DFT results

At the HSE06 on r²SCAN geometries level, an O atom (bonded to 2 In and 1 Ga; to 2 In, 1 Ga and 1 Zn without the defect; 2.42 Å from the defect) at an O vacancy holding one H (charge -1; as H on metal; the missing O was bonded to 3 In; nearest metals In at 1.6 Å, In at 2.1 Å, In at 2.2 Å, Ga at 2.9 Å and Ga at 3.5 Å) in a-InGaZnO4 (cooling rate 3 K/ps) (remark: such values missed their lab check; a learned potential made the glass; metals trap two of the electrons, and in HSE06 such forms are almost never as stable as charge +1) shows a C_Q(¹⁷O) of 3.95 MHz.